First-principles data

Formula; System; Theory; Remark; Electronic reaction energy ΔEr [eV]; Gibbs free energy change at 200 °C for gaseous reactants and products each at 1 bar [eV]; Gibbs free energy change at 300 °C for gaseous reactants and products each at 1 bar [eV]; Gibbs free energy change at 400 °C for gaseous reactants and products each at 1 bar [eV]
reaction Ru(PhEt)(chd)(g) + 5 CH3CH(CH3)OH(g) → Ru(s) + 5 CH3C(CH3)O(g) + 7 C2H4(g); PhEt: ethylbenzene, chd: 1,3-cyclohexadiene; optB88-vdW//rev-vdW-DF2; this method missed its lab check, putting depositions too far uphill; 4.86; -1.23; -2.35; -3.45
solid molybdenum formation via MoF5(g) + 5/4 N2H4(g) → Mo(s) + 5/4 N2(g) + 5 HF(g); -; r²SCAN+rVV10//rev-vdW-DF2; this method missed its lab check, putting depositions too far uphill; 0.78; -1.94; -2.45; -2.96